Simulation summary

| Formula | Case | Method | Remark | Anharmonic wavenumber (Morse estimate) [cm-1] |
|---|---|---|---|---|
| β-Si<sub>3</sub>N<sub>4</sub>(0001) (NH<sub>2</sub>: 6.0 nm⁻², NH: 6.0 nm⁻²) | band of the antisymmetric N-H stretch of hydrogen-bonded NH2 bonded to Si (one mode per cell) at the reacting site before the step N-MoCl4* + NH3 → N-MoCl3(NH2)* + HCl (earlier: MoCl5 binds at N-H and loses Cl as HCl; one surface proton had also moved), 1.5 nm² surface cell | r2SCAN+rVV10 | such values missed their lab check in r2SCAN+rVV10; rough for a hydrogen-bonded group | 3395 |